Within HSE06 hybrid DFT, a pair made of substitutional Ga on the Si site and the Li interstitial in alpha-quartz silicon(IV) oxide (energetically preferred configuration in each charge state) (remark: not checked against measurements) is found to have a change in formation energy at a hydrostatic volume change of -1.5% (charge 0) of 50 meV, a change in formation energy at a hydrostatic volume change of +1.5% (charge 0) of -46 meV, a change in formation energy at -2% biaxial strain in the (001) plane (charge 0) of 161 meV, a change in formation energy at +2% biaxial strain in the (001) plane (charge 0) of -149 meV, a change in formation energy at -1% strain under uniaxial stress along [100] in the most favourable orientation (charge 0) of 13 meV and a change in formation energy at +1% strain under uniaxial stress along [100] in the most favourable orientation (charge 0) of -50 meV.
N on O's site in amorphous Ga-Zn oxide (Ga:Zn = 5:1) was studied in DD-PBE0 (remark: a learned potential made the glass; not checked against measurements, and a related check on crystals missed), where its standard deviation over sites of the transition level (+1/-1) equals 0.28 eV and its standard deviation over sites of the transition level above valence band (+1/-1) equals 0.30 eV.
One H2 molecule in In$_2$O$_3$ glass (most stable site in a single supercell, center 2.14 Å from the nearest unperturbed host atom, shortest guest–host distance d(H–O) = 1.98 Å) was studied in r2SCAN+rVV10 (remark: not checked against measurements; a learned potential made the glass; for the intact gas, which may also react with the glass), where its solution energy (from the free gas, negative if bound) equals 0.58 eV and its zero-point correction to the solution energy equals 0.16 eV.
Substitutional Rh on the Ti site in cubic strontium titanium trioxide was studied in r2SCAN with HSE06 band edges (remark: such peaks were too low in GaN), where its emission peak if radiative (electron capture at charge 0) equals 1.25 eV.